At the DFT-r2SCAN level, interstitial O2 in amorphous In-Zn-O (In:Zn = 1:3) (at a site beside a void where it rests at charge 0 as a triplet O2 molecule, with O bonded to Zn at 2.36 Å, and O bonded to Zn at 2.31 Å) (remark: a learned potential made the glass; not checked against measurements, and a related check on crystals missed; one site in one model) shows an E_CBM - E(−/2−) of 0.32 eV.